Calculated properties

crystal, symmetry, theory, elastic constant (C11) [GPa], elastic constant (C12) [GPa], elastic constant (C13) [GPa], elastic constant (C22) [GPa], elastic constant (C23) [GPa], elastic constant (C33) [GPa]
BaCaCuF7, P21/c, r²SCAN, 77.0, 50.7, 38.8, 91.6, 42.9, 107